DFT results

Calculations on C10H8Br2F2Sb2Pt in P-1 (+2% biaxial strain in (100), no Poisson relaxation) with HSE06+D3 yield a calculated smallest direct gap of 0.965 eV, an energy relative to the unstrained cell of 0.717 meV/atom and a mean in-plane stress, positive in tension of 0.521 GPa. With r2SCAN meta-GGA, we obtain for half-Heusler YNiBi in F-43m (-2% biaxial strain in the (001) plane) a calculated smallest direct gap of 1.009 eV. With DD-RSH-CAM, we obtain for SrO2 in I4/mmm (at 6 GPa) a calculated smallest direct gap of 6.538 eV. With HSE06+D3, we obtain for C12H9NOS2 in P21/c (at a pressure of 1 GPa) a calculated smallest direct gap of 3.536 eV and a hole mass (harmonic mean over directions) of 1.693 m_e. Calculations on C12H4F4At2O2 in P-1 with HISS yield a calculated smallest direct gap of 2.223 eV. With GW (G₀W₀@r²SCAN), we obtain for ordered Cu2ZrTe2.5S0.5 in Cm ((001) plane strained biaxially by +1.5%) a calculated smallest direct gap of 0.879 eV. Calculations on Ba2Sc2O5 in P4/mmm (at a pressure of 20 GPa) with HSE06 hybrid DFT yield a calculated smallest direct gap of 3.137 eV, a shear modulus (Hill average) of 67.66 GPa, a Young's modulus (Hill average) of 181.8 GPa, an elastic constant C11 of 297.0 GPa, an elastic constant C12 of 225.0 GPa and an elastic constant C13 of 131.3 GPa. Calculations on ordered In0.5Ga0.5Se in P3m1 with rev-vdW-DF2 yield a calculated smallest direct gap of 0.207 eV. With HSE06+D3, we obtain for CHCl3 in P63 (at a pressure of 8 GPa) a calculated smallest direct gap of 6.366 eV. With r²SCAN+D3(BJ), we obtain for C11H12FAtN4O3 in P1 (remark: doubtful: the cell isn't fully relaxed) a calculated smallest direct gap of 3.257 eV. Calculations on C10H10Br6IN2P in C2/m with RS-DDH yield a calculated smallest direct gap of 2.552 eV. With HSE06+D3(BJ), we obtain for Nb2Sn3S10 in C2/m (shear strain of +3% between the [010] and [100] directions) a calculated smallest direct gap of 0.863 eV. Calculations on C6N6O3 in P21 (+2.25% biaxial strain in the (001) plane, other dimensions held) with r²SCAN+D3(BJ) yield a calculated smallest direct gap of 3.073 eV. With HSEsol, we obtain for Na2ScInCl6 in R3 (under uniaxial strain of +1.5% in the [1-100] direction) a calculated smallest direct gap of 3.667 eV. Calculations on FeAsSe in P21/c with HSE06 hybrid DFT yield a calculated smallest direct gap of 1.430 eV and a hole mass (harmonic mean over directions) of 0.820 m_e. Experiment gives it a band gap of 0.6 eV (arsenopyrite type, ceramic, thermal gap, from resistivity at 600-900 K, resistivity vs temperature). With rVV10, we obtain for Ta2PdS6 in C2/m (+3% biaxial strain in (100), no Poisson relaxation) (remark: doubtful: the gap is so narrow that the bands may be crossed or inverted) a calculated smallest direct gap of 0.412 eV. Calculations on CaInNO in Pca21 with HSE06 hybrid DFT yield a calculated smallest direct gap of 2.053 eV. Calculations on PbHgSe2 in Pmc21 with HSE06 hybrid DFT yield a calculated smallest direct gap of 1.777 eV and a median energy of the optical transitions of 4.692 eV. With r²SCANh, we obtain for Cs2LiInCl6 in Fm-3m a calculated smallest direct gap of 4.345 eV. With HSE03, we obtain for ordered Ag2Al0.5Ga0.5BS4 in C2 a calculated smallest direct gap of 2.919 eV. With r²SCAN+D3(BJ), we obtain for ordered Ga0.5Al0.5Se in P-6m2 ((0001) plane strained biaxially by -2%) a calculated smallest direct gap of 2.405 eV. With DSH, we obtain for C2H9N4Te4P in Cc (at a pressure of 2.5 GPa) a calculated smallest direct gap of 2.272 eV. Calculations on CH2ClI in Pna21 with DD-RSH-CAM yield a calculated smallest direct gap of 6.194 eV. Calculations on SeO2 in Pmc21 (+0.75% biaxial strain in the (100) plane) with optB88-vdW yield a calculated smallest direct gap of 4.105 eV. With TM, we obtain for RuO4 in C2/c (+2% biaxial strain in (001), no Poisson relaxation) a calculated smallest direct gap of 2.843 eV. With B3LYP, we obtain for Pb4SnS3Se2 in I4/mmm (at a pressure of 4 GPa) a calculated smallest direct gap of 0.794 eV. Calculations on Tl2ZnS2 in Ibam with revTPSS yield a calculated smallest direct gap of 1.233 eV. Calculations on a 2D sheet of GeBiSbTe4 with HSEsol yield a calculated smallest direct gap of 0.745 eV. With HSE06 hybrid DFT, we obtain for CaAgAuGeS4 in C2 a calculated smallest direct gap of 1.492 eV and a hole mass (harmonic mean over directions) of 0.404 m_e. With DD-PBE0+SOC, we obtain for K2CdSiTe4 in Fmm2 ((010) plane strained biaxially by +0.75%) a calculated smallest direct gap of 1.470 eV. With MGGAC, we obtain for C4H20Al4Cl2P2O6 in P-1 a calculated smallest direct gap of 2.916 eV. With HISS, we obtain for ordered Mg0.2Cd0.8S0.8Te0.2 in R3m (under uniaxial strain of -1.2% in the [0001] direction) a calculated smallest direct gap of 1.276 eV, an energy relative to the unstrained cell of 0.836 meV/atom and a uniaxial stress, positive in tension of -0.836 GPa.